Calculated properties

ZrTiNi (P4/nmm)
functional: r²SCAN-L
formation energy from the elements: -0.26 eV/atom

ScZrTaO<sub>6</sub> (#102), +2.4% biaxial strain in the (001) plane
functional: PBEsol
volume per atom: 12.5 Å^3/atom